rev-vdW-DF2//r2SCAN+rVV10 predicts that the reaction GeH3CH3(g) → GeH2CH3* + H* (dissociative adsorption) at neighbouring atoms of two dimers in one row (bare Si and bare Si) on otherwise hydrogen-terminated Si(001) 2x1 surface (periodic surface cell, 2.36 nm²) (remark: not checked against measurements) has an adsorption energy before reaction (negative if bound) of -0.55 eV and a reaction energy (from the separated reactants to the product) of -2.60 eV.

HSE06-D3(BJ)//r2SCAN+rVV10 with a CCSD(T) cluster correction gives the etch step (*O)3Si(NH2) + HF(g) → (*O)3SiF + NH3(g) (HF replacing NH2, with a neighbouring group of the surface as the proton's relay) on NH2-terminated α-cristobalite SiO2(101) at 4.9 NH2 nm⁻² (supercell cross-section 1.63 nm²) (remark: not checked against measurements; the surface is metastable, as it has a lower form) an adsorption energy before reaction (negative if bound) of -0.55 eV, a reaction energy (from the separated reactants to the separated products) of -0.83 eV, a reaction energy (from the separated reactants to the adsorbed products, before desorption) of -1.10 eV and a desorption energy of the gaseous product of 0.28 eV.

HSE06-D3(BJ)//r2SCAN+rVV10 gives the etch step CF3I(g) → CF3 (on 2 Mg and 1 O) + I (on 2 Mg), with the surface's Mg-O parted (CF3I breaking its C-I bond) on unpassivated MgO(100) surface (supercell cross-section 1.41 nm²) (remark: not checked against measurements) an adsorption energy before reaction (negative if bound) of -0.55 eV and a reaction energy (from the separated reactants to the product) of -1.86 eV.

r2SCAN+rVV10 gives the etch step (*Ge)(*GeH)2Ge• + HCl(g) → (*Ge)(*GeH)2GeCl + H(g) (the dangling bond taking Cl from HCl) on Ge(110), with one H on each top Ge atom (1.36 nm² cell) (remark: not checked against measurements) an adsorption energy before reaction (negative if bound) of -0.22 eV and a reaction energy (from the separated reactants to the separated products) of 0.76 eV.

r2SCAN+rVV10 gives the reaction AsH2C(CH3)3(g) + CH3* → AsHC(CH3)3* + CH4(g) (exchange with a surface group; the molecule's H atom bonds to the surface group's C atom, and the rest of the molecule stays on the surface) at a surface Ga atom on otherwise clean GaAs(111)A-(2×2) (with an H-terminated As neighbour, 1.66 nm² supercell) (remark: not checked against measurements) an adsorption energy before reaction (negative if bound) of -0.91 eV, a reaction energy (from the separated reactants to the separated products) of -1.03 eV, a reaction energy (from the separated reactants to the adsorbed products, before desorption) of -1.21 eV and a desorption energy of the gaseous product of 0.18 eV.

RPBE//r2SCAN+rVV10 gives the reaction GeH4(g) + Cl* → GeH3* + HCl(g) (exchange with a surface group; the two bonds swap partners) at a surface Sn atom next to Ge on Cl-terminated Ge(001)-(2×1) (periodic surface cell, 2.56 nm²) (remark: not checked against measurements) an adsorption energy before reaction (negative if bound) of 0.33 eV, a reaction energy (from the separated reactants to the separated products) of 0.10 eV, a reaction energy (from the separated reactants to the adsorbed products, before desorption) of 0.74 eV and a desorption energy of the gaseous product of -0.63 eV.

HSE06-D3(BJ)//r2SCAN+rVV10 gives the etch step *GaF + HF(g) → *GaF-F + H (on 1 N) (HF splitting its H-F bond) on GaN(10-10), with one F on each top Ga and one H on each top N (0.99 nm² cell) (remark: not checked against measurements) an adsorption energy before reaction (negative if bound) of -0.54 eV and a reaction energy (from the separated reactants to the product) of 0.42 eV.

r2SCAN+rVV10 predicts that the reaction N-AlMe(NH2)* + NH3 → N-Al(NH2)2* + CH4 (co-reactant's ligand exchange; following N-H* + AlMe3 → N-AlMe2* + CH4 and then N-AlMe2* + NH3 → N-AlMe(NH2)* + CH4; the grafted Al is bonded to one N and two NH2 of the surface) on β-Si3N4(0001) with NH2 at 6.0 × 10¹⁴ cm⁻² and NH at 6.0 × 10¹⁴ cm⁻² (slab area 1.50 nm² per cell) (remark: not checked against measurements) has an adsorption energy before reaction (negative if bound) of -0.43 eV, a reaction energy (from the separated reactants to the separated products) of -0.94 eV, a reaction energy (from the separated reactants to the adsorbed products, before desorption) of -1.10 eV and a desorption energy of the gaseous product of 0.16 eV.